| compound | case | method | remark | Y 3d5/2 binding energy (referenced to the vacuum level, calibrated to one measured line) [eV] |
|---|---|---|---|---|
| fluorinated bixbyite Y2O3(111), with 3.1 bridging F per nm² | surface Y atom (bonded to 5 O; 1.1 Å below the surface's top heavy atom; one of 3 alike) | PBEsol ΔSCF on r²SCAN+rVV10 geometries | its lab check passed, but had no case like this; its calibration, in a metal, may not carry over; less sure for a transition metal in a compound | 160.90 |